Calculated properties

Q: What does r2SCAN meta-GGA give for Te_S (4-fold site) in cubic MgV4S8 (F-43m) (1 in 32)?
A: The total spin moment ms of the cell is 24 Bohr magnetons and the largest single-site spin moment (m_max) is 1.601 Bohr magnetons.

Task: estimate the DFT (PBEsol) result for Pt5PdCo2Ni4 (Imm2).
Answer: density of states within about 0.4 eV of the Fermi energy 1.331 states/eV per atom, spin polarization near EF -43.40 % and largest single-site spin moment (m_max) 1.954 Bohr magnetons

Q: What does DFT (PBEsol) give for tetragonal MgZnO2 (P-4m2)?
A: The mean atomic volume is 11.8 A^3/atom.

Q: What does r2SCAN+D3(BJ)+SOC give for Au_Ag in rhombohedral Sc4Ag2CuAl (R-3m) (1 in 8)?
A: The density of states within about 0.4 eV of the Fermi energy is 0.722 states/eV per atom.

Task: estimate the DFT (PBEsol) result for tetragonal Ta2Ge(101) surface (I4/mcm) (8.0 Å film).
Answer: density of states within about 0.2 eV of the Fermi energy 0.762 states/eV per atom

Task: estimate the HSE12 result for orthorhombic K3F2Br (Immm).
Answer: electron effective mass 0.47 m_0

Q: What does r2SCAN meta-GGA give for neutral Au_As in trigonal Ca2Au2AsSb (P3m1) (24-atom cell, from the pure elements)?
A: The ΔEf is 0.69 eV.

Task: estimate the r2SCAN+D3(BJ) result for trigonal Pt2S2SeTe (P3m1).
Answer: unit cell dimension a 3.708 Å and unit-cell parameter c 20.99 Å

Q: What does r2SCAN meta-GGA give for Pd substituting for Pt in Sr6PtNi (P-31c) (1 in 4)?
A: The unit cell dimension a is 7.381 Å, the unit-cell parameter c is 14.23 Å, the mean dopant-site bond length (CN = 6) is 3.043 Å and the change in average atomic volume is 0.222 %.

Task: estimate the r2SCAN meta-GGA result for neutral Va_Br in orthorhombic RbLiAg2Br4 (I222) (32-atom cell).
Answer: avg. 1NN radial relaxation around the defect (+ outward, − inward) 0.659 Å and maximum host-atom displacement 1.374 Å

Q: What does SevenNet-l3i5 (machine-learned potential) give for the (100) surface of triclinic CuWO4 (P-1) (4.6 Å film) (remark: not the ground state)?
A: The E_surf is 2.12 J/m².

Q: What does DFT (PBEsol) give for tetragonal Ca2MgRh2 (P4/mbm) (remark: without LO-TO splitting)?
A: The ω_max(Γ) is 274 cm⁻¹.

Q: What does MACE-MPA-0 (machine-learned potential) give for monoclinic Sn2MnTe4 (C2/m)?
A: The formation energy per atom is -0.22 eV/atom.

Q: What does MACE-MPA-0 (machine-learned potential) give for orthorhombic Ir4Co6NiPtAl4 (Fmmm)?
A: The vt (polycrystal) is 2.340 km s⁻¹ and the Debye characteristic temperature from elastic data is 334.6 K.

Q: What does HSE06 hybrid DFT give for the (001) surface of ZnAs2 (P21/c) (7.8 Å film)?
A: The IP is 5.03 eV.

Task: estimate the r2SCAN+rVV10 result for the (11-20) surface of WRuNiSi3 (R3m) (7.8 Å film).
Answer: density of states within about 0.2 eV of the Fermi energy 0.412 states/eV per atom

Q: What does DFT (PBEsol) give for trigonal CoAs2O6(11-20) surface (P-31m) (7.2 Å film) (remark: not the ground state)?
A: The total magnetic moment per atom is 0.33 μB per atom.

Q: What does HISS give for the (11-20) surface of YScCSe (R3m) (5.4 Å film)?
A: The theoretical direct band gap is 1.411 eV.

Q: What does r2SCAN+D3(BJ)-ATM+SOC give for trigonal LiCaGaF6(11-20) surface (P312) (10.2 Å film)?
A: The E_surf is 0.87 J/m².

Task: estimate the DFT (PBEsol) result for Sn_Sb in rhombohedral KLi2Sb (R3m) (1 in 8).
Answer: unit cell dimension a 4.760 Å, unit-cell parameter c 18.27 Å, mean dopant-site bond length (CN = 6) 2.808 Å and change in average atomic volume 0.490 %

Q: What does HSE06 hybrid DFT give for Hf_Zr (site 3 of 3) in monoclinic Zr5Ru6Al (C2/m) (1 in 10)?
A: The density of states within about 0.4 eV of the Fermi energy is 0.194 states/eV per atom.

Task: estimate the r2SCAN+D3(BJ) result for Se_Cl (2-fold site) in monoclinic NbCl3I (C2/m) (1 in 18) (remark: doubtful: it includes the strain energy of another functional's geometry).
Answer: substitutional energy 1.95 eV

Task: estimate the HSE06 hybrid DFT result for trigonal Co3PdNi2(11-20) surface (P3m1) (7.6 Å film).
Answer: theoretical band-gap energy 0.00 eV

Task: estimate the mBEEF result for Ti_Ta in tetragonal Ta2Nb2Mn (I4/mmm) (1 in 10).
Answer: density of states within about 0.4 eV of the Fermi energy 0.880 states/eV per atom

Q: What does r2SCAN meta-GGA give for Zn_Ag in cubic Ag3NbS4 (P-43m) (1 in 12)?
A: The theoretical maximum bandgap in the neighbourhood of the Fermi energy is 1.105 eV and the theoretical energy separation between the highest filled and lowest empty states is 0.393 eV.

Task: estimate the EAM (force field) result for rhombohedral Pd2NiAu(11-20) surface (R-3m) (5.5 Å film).
Answer: E_surf 1.54 J/m²

Q: What does DFT (PBEsol) give for monoclinic YCu4Ga8 (C2/m)?
A: The density of states within about 0.4 eV of the Fermi energy is 0.286 states/eV per atom.

Task: estimate the DFT (PBEsol) result for P substituting for Se in Cu3NbSeTe3 (R3m) (1 in 4).
Answer: substitutional energy 1.28 eV

Q: What does r2SCAN meta-GGA give for monoclinic BaAsF (C2/m)?
A: The theoretical band-gap energy is 0.00 eV.

Q: What does Stillinger-Weber (force field) give for orthorhombic Cd2HgSSe2(010) surface (Cmc21) (11.0 Å film)?
A: The E_surf is 0.64 J/m².

Task: estimate the DFT (PBEsol) result for cubic MgAgP(110) surface (F-43m) (8.6 Å film).
Answer: electron affinity 3.99 eV

Task: estimate the PET-OMat-S (machine-learned potential) result for monoclinic Cu4Ag4Al (Cm).
Answer: bulk modulus B0 108 GPa